Simulation summary

HfCuIn (P6_3/mmc) by PBEsol → compression modulus 122 GPa